First-principles data

Task: estimate the r²SCAN result for Ga3InV in R-3m, rhombohedral.
Answer: density 6.067 g/cm^3, average distance from each atom to its closest neighbor 2.547 Å, unit cell dimension a 8.109 Å, lattice constant c 5.405 Å, average nearest-neighbor distance around Ga (CN = 2) 2.508 Å and average nearest-neighbor distance around In (CN = 2) 2.703 Å

Q: What does r²SCAN give for MoBiN3 in C2/c, monoclinic?
A: The photon energy at which the absorption coefficient reaches 10 μm⁻¹ is 1.873 eV, the reflectance at 589 nm is 35.78 %, the refractive index at a wavelength of 589 nm is 3.817, the k (589 nm) is 0.755, the refractive index at a wavelength of 193 nm is 2.092 and the k (193 nm) is 1.929.

Task: estimate the HISS result for the (110) face of AgKCsSb in Ama2, orthorhombic (12.8 Å film).
Answer: IP 2.81 eV

Task: estimate the GLLB-SC result for a two-dimensional structure of TlF in Pbcm, orthorhombic (2 layers).
Answer: computed smallest direct gap 5.579 eV

Q: What does r²SCAN give for a neutral vacancy on the S sublattice (next to 1 Hg and 3 Zn) in ZnHgMg2S4 in P3m1, trigonal (32-atom cell)?
A: The mean outward relaxation of the nearest neighbours around the defect is -0.154 Å and the greatest distance moved by any host atom is 1.644 Å.

Q: What does optB86b-vdW give for ZnZr5 in P4/mmm, tetragonal?
A: The density of electronic states g(E) within roughly 0.4 eV on either side of the Fermi level is 1.221 states/eV per atom.

Task: estimate the rVV10 result for CoC4N2H4Cl2 in Cmmm.
Answer: maximum site-projected spin moment 0.880 μ_B

Task: estimate the HSE06+D3(BJ) result for a neutral S interstitial in Hf2Zr2S5Se3 in P3m1 (36-atom cell).
Answer: computed maximum bandgap in the neighbourhood of the Fermi energy 1.144 eV and computed energy of the lowest unoccupied state relative to the highest occupied state 1.144 eV